compound; symmetry; case; functional; result
α-Sn; Fd-3m; -; LDA; electronic density of states at the Fermi level N(E_F) 0.086 states/eV per atom
fct iron platinum; -; at 20 GPa; PBE; ΔV/V -7.727 %
TiSi4C5; P3m1; -; SCAN; average electron effective mass 1.02 mₑ
K2GeBr6; P21/c; -; PBE+D3(BJ); calculated lowest direct bandgap 0.912 eV